Computed values

optB88-vdW predicts that tetragonal tungsten triselenide [P-421m, #113] (remark: doubtful: it includes the strain energy of another functional's geometry) has an energy relative to the P4/mbm structure of 220.7 meV/atom.